Simulation summary

According to r2SCAN+rVV10, P42/nmc tetragonal HfO2 containing 6.25% aluminum and 6.25% tantalum on the metal sites (σ = 0, single SQS configuration, Hf28Al2Ta2O64) (remark: not checked against measurements; the tetragonal cell is distorted, and is tetragonal only on average) has a direction-averaged optical permittivity of 4.64.